Q: What does transition-state theory on ωB97M-V//r2SCAN+rVV10 give for diethylzinc adsorbed on a full inhibitor layer of (dimethylamino)trimethylsilane (bound by SiMe3(NMe2) + H* → SiC3H9* + C2H7N; 2.8 per nm²), less one molecule per cell, on a-SiO2 with a surface OH coverage of 4.1 per nm² (1.45 nm² cell) (remark: not checked against measurements; one patch of a glass that a learned potential made; the slab has a lower form; with estimated vibrations)?
A: The Arrhenius activation energy of molecular desorption at 250 °C is 0.72 eV, the log10[k_des,mol (s⁻¹)] at 150 °C is 8.4, the log10[k_des,mol (s⁻¹)] at 250 °C is 10.0 and the log10[k_des,mol (s⁻¹)] at 350 °C is 11.1.

Q: What does transition-state theory on optB88-vdW//r2SCAN+rVV10 give for (1-ethyl-1,4-cyclohexadiene)(ethylbenzene)ruthenium adsorbed on a full inhibitor layer of acetylacetone (enol) (bound by Hacac + NH2* → C5H7O2* + NH3; 3.4 per nm²), less one molecule per cell, on amorphous Si3N4 with 4.3 NH2 and 4.3 NH per 100 Å² of surface (1.16 nm² cell) (remark: not checked against measurements; one patch of a glass that a learned potential made; the slab has a lower form; with estimated vibrations)?
A: The Arrhenius activation energy of molecular desorption at 250 °C is 1.01 eV, the log10[k_des,mol (s⁻¹)] at 150 °C is 7.0, the log10[k_des,mol (s⁻¹)] at 250 °C is 9.3 and the log10[k_des,mol (s⁻¹)] at 350 °C is 10.9.

Task: estimate the transition-state theory on rev-vdW-DF2//r2SCAN+rVV10 result for FC6H4NH2 adsorbed on bare W(110) (1.13 nm² cell) (remark: this method missed its lab check on desorption).
Answer: Arrhenius activation energy of molecular desorption at 250 °C 3.08 eV, log10[k_des,mol (s⁻¹)] at 150 °C -17.0, log10[k_des,mol (s⁻¹)] at 250 °C -10.0, log10[k_des,mol (s⁻¹)] at 350 °C -5.3 and log10[k_des,mol (s⁻¹)] at 450 °C -1.9

Q: What does transition-state theory on optB88-vdW//r2SCAN+rVV10 give for (cyclopentadienyl)tris(dimethylamido)hafnium adsorbed on a full inhibitor layer of bis(dimethylamino)dimethylsilane (bound by SiMe2(NMe2)2 → SiC6H17N2* + ½ H2; 1.9 per nm²), less one molecule per cell, on clean Ru(0001) surface (1.57 nm² cell) (remark: not checked against measurements; with estimated vibrations)?
A: The Arrhenius activation energy of molecular desorption at 250 °C is 1.66 eV, the log10[k_des,mol (s⁻¹)] at 150 °C is 4.0, the log10[k_des,mol (s⁻¹)] at 250 °C is 7.8 and the log10[k_des,mol (s⁻¹)] at 350 °C is 10.4.